Relaxed structures from a DFT study of the reaction Ir(EtCp)(chd)* → Ir(cyclo[C(CHCH3)CHCHCHCH])(chd)* + H* on Ir(111) precovered with 3.7 NH per nm²

They can include metastable forms and reference structures, such as a clean host or a free molecule. Learned potentials proposed many of the starting structures, and made any amorphous part.

A slab (H6Ir150N6), relaxed in rev-vdW-DF2 with the first 100 atoms held:
162
Lattice="13.643 0 0 -6.8215 11.8152 0 0 0 32.5" pbc="T T F"
Ir 1.364 0.788 6
Ir 4.093 0.788 6
Ir 6.821 0.788 6
Ir 9.55 0.788 6
Ir 12.279 0.788 6
Ir 0 3.151 6
Ir 2.729 3.151 6
Ir 5.457 3.151 6
Ir 8.186 3.151 6
Ir 10.914 3.151 6
Ir -1.364 5.514 6
Ir 1.364 5.514 6
Ir 4.093 5.514 6
Ir 6.822 5.514 6
Ir 9.55 5.514 6
Ir -2.729 7.877 6
Ir 0 7.877 6
Ir 2.729 7.877 6
Ir 5.457 7.877 6
Ir 8.186 7.877 6
Ir -4.093 10.24 6
Ir -1.364 10.24 6
Ir 1.364 10.24 6
Ir 4.093 10.24 6
Ir 6.822 10.24 6
Ir 0 0 8.228
Ir 2.729 0 8.228
Ir 5.457 0 8.228
Ir 8.186 0 8.228
Ir 10.914 0 8.228
Ir -1.364 2.363 8.228
Ir 1.364 2.363 8.228
Ir 4.093 2.363 8.228
Ir 6.822 2.363 8.228
Ir 9.55 2.363 8.228
Ir -2.729 4.726 8.228
Ir 0 4.726 8.228
Ir 2.729 4.726 8.228
Ir 5.457 4.726 8.228
Ir 8.186 4.726 8.228
Ir -4.093 7.089 8.228
Ir -1.364 7.089 8.228
Ir 1.364 7.089 8.228
Ir 4.093 7.089 8.228
Ir 6.821 7.089 8.228
Ir -5.457 9.452 8.228
Ir -2.729 9.452 8.228
Ir 0 9.452 8.228
Ir 2.729 9.452 8.228
Ir 5.457 9.452 8.228
Ir 0 1.575 10.456
Ir 2.729 1.575 10.456
Ir 5.457 1.575 10.456
Ir 8.186 1.575 10.456
Ir 10.914 1.575 10.456
Ir -1.364 3.938 10.456
Ir 1.364 3.938 10.456
Ir 4.093 3.938 10.456
Ir 6.822 3.938 10.456
Ir 9.55 3.938 10.456
Ir -2.729 6.301 10.456
Ir 0 6.301 10.456
Ir 2.729 6.301 10.456
Ir 5.457 6.301 10.456
Ir 8.186 6.301 10.456
Ir -4.093 8.665 10.456
Ir -1.364 8.665 10.456
Ir 1.364 8.665 10.456
Ir 4.093 8.665 10.456
Ir 6.821 8.665 10.456
Ir -5.457 11.027 10.456
Ir -2.729 11.027 10.456
Ir 0 11.027 10.456
Ir 2.729 11.027 10.456
Ir 5.457 11.027 10.456
Ir 1.364 0.788 12.684
Ir 4.093 0.788 12.684
Ir 6.821 0.788 12.684
Ir 9.55 0.788 12.684
Ir 12.279 0.788 12.684
Ir 0 3.151 12.684
Ir 2.729 3.151 12.684
Ir 5.457 3.151 12.684
Ir 8.186 3.151 12.684
Ir 10.914 3.151 12.684
Ir -1.364 5.514 12.684
Ir 1.364 5.514 12.684
Ir 4.093 5.514 12.684
Ir 6.822 5.514 12.684
Ir 9.55 5.514 12.684
Ir -2.729 7.877 12.684
Ir 0 7.877 12.684
Ir 2.729 7.877 12.684
Ir 5.457 7.877 12.684
Ir 8.186 7.877 12.684
Ir -4.093 10.24 12.684
Ir -1.364 10.24 12.684
Ir 1.364 10.24 12.684
Ir 4.093 10.24 12.684
Ir 6.822 10.24 12.684
Ir 0.013 0.003 14.918
Ir 2.719 0 14.916
Ir 5.46 0.012 14.893
Ir 8.192 0 14.898
Ir 10.915 0 14.884
Ir 1.364 2.364 14.861
Ir 4.092 2.365 14.908
Ir 6.823 2.365 14.902
Ir 9.554 2.37 14.905
Ir 12.276 2.364 14.925
Ir -0.001 4.717 14.922
Ir 2.737 4.709 14.909
Ir 5.461 4.731 14.911
Ir 8.186 4.721 14.905
Ir 10.913 4.725 14.867
Ir -4.093 7.093 14.914
Ir -1.367 7.081 14.897
Ir 1.368 7.089 14.892
Ir 4.095 7.088 14.892
Ir 6.819 7.095 14.902
Ir 5.459 9.446 14.913
Ir 8.178 9.449 14.881
Ir -2.736 9.454 14.904
Ir -0.001 9.453 14.901
Ir 2.735 9.454 14.903
Ir -0.048 1.559 17.15
Ir -1.369 3.935 17.139
Ir 0.033 6.336 17.076
Ir 2.691 6.267 17.075
Ir 8.182 6.265 17.058
Ir -1.351 8.658 17.088
Ir 1.378 8.678 17.071
Ir -5.451 11.014 17.129
Ir -0.04 11.009 17.071
Ir -2.683 11.072 17.067
Ir 5.463 11.056 17.073
Ir 2.738 1.538 17.163
Ir 5.473 1.541 17.163
Ir 8.201 1.565 17.162
Ir 10.933 1.553 17.16
Ir 6.858 3.95 17.15
Ir 1.369 3.985 17.154
Ir 4.101 3.987 17.16
Ir 9.514 3.956 17.155
Ir 5.448 6.326 17.152
Ir -2.714 6.373 17.174
Ir -4.041 8.647 17.164
Ir 4.045 8.692 17.17
Ir 2.719 10.966 17.175
Ir 6.83 8.67 17.256
N 9.56 0.749 18.408
N 1.35 2.368 18.363
N 5.473 3.152 18.389
N -2.733 4.755 18.374
N 5.381 7.872 18.437
N -5.358 9.482 18.43
H 9.543 0.755 19.431
H 1.335 2.376 19.387
H 5.486 3.145 19.412
H -2.726 4.758 19.398
H 5.357 7.841 19.461
H -5.313 9.511 19.453
